{"formula": "O-covered Ir(111) (0.25 ML, fcc sites, 2×2)", "case": "surface Ir atom (bonded to O and 9 Ir, and to O of the adsorbate; 1.1 Å below the adsorbate-free surface's top heavy atom; one of 2 alike) beside adsorbed atomic O, surface coverage 0.98 nm⁻²", "xc": "PBEsol ΔSCF on r²SCAN+rVV10 geometries", "Ir 4f7/2 core-level binding energy relative to E_F (calibrated against one experimental peak) [eV]": 61.01, "Ir 4f7/2 relative binding energy (substrate line set to zero) [eV]": 0.20}